Calculations on the (0001) surface of Ca3InN3 (space group P63/m) (7.5 Å film) with HSE06 yield an E_surf of 0.5 J/m².
With SCC-DFTB (tight binding), we obtain for the (10-11) 4H-Ag surface (thickness t = 4.2 Å) an E_surf of 1.1 J/m². In the lab, Ag (Fm-3m) shows a mean surface energy of 1.13 J/m² (solid-vapor).